Q: What does r2SCAN+rVV10 give for the band of the O-H stretch of hydrogen-bonded OH bonded to Si (2 modes per cell) at the reacting site before the step O-Hf(C5H5)(OH)2* + H2O → O-Hf(OH)3* + CpH (earlier: HfCp(NMe2)3 binds at O-H and loses NMe2 as HNMe2, then H2O replaces the grafted group's NMe2 with OH, releasing HNMe2 (twice)) on Q³ α-cristobalite SiO2(101) surface (4.9 SiOH nm⁻²) (1.6 nm² supercell) (remark: such values missed their lab check in r2SCAN+rVV10; rough for a hydrogen-bonded group)?
A: The Morse estimate of the anharmonic vibrational wave number is 3114 1/cm.